pristine Al(111) slab, band of the antisymmetric C-H stretch of CH3 bonded to Al (2 modes per cell) at the reacting site after the step SiMe3* → SiMe2* + Me* (earlier: SiMe3(NMe2) dissociates at its bond to NMe2), cell area 1.1 nm² / r2SCAN+rVV10 (remark: the product may have lower forms) / avg. bond length (stretching bonds): 1.096 angstrom / longitudinal Cartesian force constant between the bonded atoms: 29.7 eV/Å²
(OH + H)/AlN(10-10) at full coverage (one OH atop each surface Al, one H atop each surface N), band of the O-H stretch of weakly hydrogen-bonded OH bonded to Al (one mode per cell) at the reacting site after the step O-H* + MoO2Cl2 → O-MoO2Cl* + HCl, cell area 0.9 nm² / DFT-PBEsol (remark: the product may have lower forms) / avg. bond length (stretching bonds): 0.975 angstrom
β-Si₃N₄(0001) surface terminated with 6.0 NH₂ and 6.0 NH per nm², band of the antisymmetric N-H stretch of weakly hydrogen-bonded NH2 bonded to Si (2 modes per cell) at the reacting site after the step N-MoF5* + NH3 → N-MoF4(NH2)* + HF (earlier: MoF6 binds at N-H and loses F as HF; one surface proton had also moved), cell area 1.5 nm² / r2SCAN+rVV10 (remark: the product may have lower forms) / avg. bond length (stretching bonds): 1.011 angstrom / longitudinal Cartesian force constant between the bonded atoms: 42.0 eV/Å² / hydrogen-bonding distance r(H···N): 2.33 angstrom
Ru(0001) with hcp-site O at one-quarter-monolayer coverage in a (2×2) arrangement, band of the antisymmetric Ru-C stretch of CH bonded to two C and Ru (the lower in wavenumber of 2 such; 3 modes per cell) at the reacting site after the step RuCp2 → C10H9Ru* + H* (RuCp2 dissociates at a C-H bond of a ring), cell area 1.0 nm² / rev-vdW-DF2 (remark: the product may have lower forms) / avg. bond length (stretching bonds): 2.188 angstrom
pristine Mo(110) slab, band of the antisymmetric Mo-C stretch of C bonded to three Mo, O and W (the 3rd highest in wavenumber of 3 such; one mode per cell) at the reacting site after the step W(CO)6 → W(CO)5* + CO*, cell area 1.1 nm² / DFT-PBEsol (remark: the product may have lower forms) / avg. bond length (stretching bonds): 2.195 angstrom
hydroxylated bixbyite-type Y₂O₃(111) (3.1 bridging OH nm⁻²), band of the symmetric Si-C stretch of CH3 bonded to Si (one mode per cell) at the reacting site after the step O-H* + SiMe3(NMe2) → O-SiMe3* + HNMe2, cell area 1.9 nm² / rev-vdW-DF2 (remark: the product may have lower forms) / avg. bond length (stretching bonds): 1.890 angstrom
hydroxylated alpha-Al₂O₃ (0001) carrying 15.3 × 10¹⁴ bridging OH/cm², band of the O-H stretch of OH bonded to two Al (one mode per cell) at the reacting site after the step O-H* + Ru(EtCp)2 → O-Ru(EtCp)* + EtCpH, cell area 1.4 nm² / DFT-PBEsol (remark: the product may have lower forms) / avg. bond length (stretching bonds): 0.972 angstrom
hydroxylated α-cristobalite SiO₂(101) (single silanols, 4.9 OH/nm²), band of the symmetric Ru-C stretch of CH bonded to two C and Ru (mixed with the skeletal bend at Ru bonded to seven C and O; one mode per cell) at the reacting site after the step O-H* + RuCpEt(CO)2 → O-Ru(C5H5)(CO)2* + C2H6, cell area 1.6 nm² / DFT-PBEsol (remark: the product may have lower forms) / avg. bond length (stretching bonds): 2.272 angstrom
Ir(111) + 1/4 ML O (fcc hollows, 2×2), band of the symmetric Pt-C stretch of CH3 bonded to Pt (one mode per cell) at the reacting site after the step Pt(MeCp)Me3 → C9H15Pt* + H* (Pt(MeCp)Me3 dissociates at a C-H bond of the ring's methyl), cell area 1.0 nm² / r2SCAN+rVV10 (remark: the product may have lower forms) / avg. bond length (stretching bonds): 2.047 angstrom / longitudinal Cartesian force constant between the bonded atoms: 10.8 eV/Å² / share of the assigned vibration in the band: 70 %
a-InGaZnO₄ (6.9 OH/nm²), band of the Si-H stretch of SiH2 bonded to N and O (the higher in wavenumber of 2 such; one mode per cell) at the reacting site before the step O-H* + O-SiH2(NHtBu)* → (O)2SiH2* + tBuNH2 (earlier: SiH2(NHtBu)2 binds at O-H and loses NHtBu as tBuNH2), cell area 1.2 nm² / r2SCAN+rVV10 (remark: one small patch, and a learned potential made the glass) / avg. bond length (stretching bonds): 1.477 angstrom / longitudinal Cartesian force constant between the bonded atoms: 16.8 eV/Å²
Si(100)-p(2×2) (clean, buckled dimers), band of the Si-Cl stretch of Cl bonded to Si (2 modes per cell) at the reacting site after the step HfCl3* → HfCl2* + Cl* (earlier: HfCl4 dissociates at its bond to Cl), cell area 1.2 nm² / r2SCAN+rVV10 (remark: the product may have lower forms) / avg. bond length (stretching bonds): 2.074 angstrom / longitudinal Cartesian force constant between the bonded atoms: 13.7 eV/Å²
otherwise clean Si0.25Ge0.75(001)-2×1, band of the Si-Cl stretch of Cl bonded to Si (one mode per cell) at the reacting site before the step Cl* + H* → HCl(g) (at neighbouring atoms of two dimers in one row (Si-Cl and Si-H)), cell area 2.5 nm² / DFT-PBEsol / avg. bond length (stretching bonds): 2.100 angstrom
bare In₂O₃(111) (bixbyite, Ia-3), band of the Hf-Cl stretch of Cl bonded to Hf (the lower in wavenumber of 2 such; one mode per cell) at the reacting site after the step HfCl4 → HfCl3* + Cl*, cell area 1.8 nm² / rev-vdW-DF2 (remark: the product may have lower forms) / avg. bond length (stretching bonds): 2.367 angstrom
HfO₂(-111) (monoclinic, hydroxylated, terminal OH 2.3/nm², bridging OH 2.3/nm²), band of the O-H stretch of hydrogen-bonded OH bonded to two Hf (one mode per cell) at the reacting site before the step O-H* + InMe3 → O-InMe2* + CH4, cell area 1.3 nm² / rev-vdW-DF2 / avg. bond length (stretching bonds): 1.012 angstrom
hydroxyl-covered (0001) facet of hexagonal-phase La₂O₃ (10.0 OH/nm²), band of the antisymmetric La-O stretch of OH bonded to three La (mixed with the bend of OH bonded to three La; 4 modes per cell), cell area 1.2 nm² / rev-vdW-DF2 (remark: one of several forms of this termination) / avg. bond length (stretching bonds): 2.488 angstrom
4H-SiC(11-20) surface with all other sites capped by H, band of the Si-H stretch of SiH bonded to three C (the lower in wavenumber of 2 such; one mode per cell) beside the reacting site before the step SiH4(g) → SiH3* + H* (at two bonded surface atoms (bare Si and bare C)), cell area 1.1 nm² / DFT-PBEsol / avg. bond length (stretching bonds): 1.510 angstrom
(NH₂ + H)/GaN(10-10) at full coverage (one NH₂ atop each surface Ga, one H atop each surface N), band of the Ga-N stretch of NH2 bonded to Ga (4 modes per cell) at the reacting site before the step N-H* + HfCl4 → N-HfCl3* + HCl, cell area 1.0 nm² / DFT-PBEsol / avg. bond length (stretching bonds): 1.894 angstrom
OH/H-terminated Ge(100)-(2×1) (one of each per dimer, all OH on the same side of the dimer row), band of the Hf-N stretch of N bonded to two C and Hf (mixed with the rock of CH3 bonded to N; symmetric N-C stretch of CH3 bonded to N; 2 modes per cell) at the reacting site after the step O-H* + Hf(NMe2)4 → O-Hf(NMe2)3* + HNMe2, cell area 1.3 nm² / r2SCAN+rVV10 (remark: the product may have lower forms) / avg. bond length (stretching bonds): 2.046 angstrom / longitudinal Cartesian force constant between the bonded atoms: 17.3 eV/Å² / share of the assigned vibration in the band: 47 %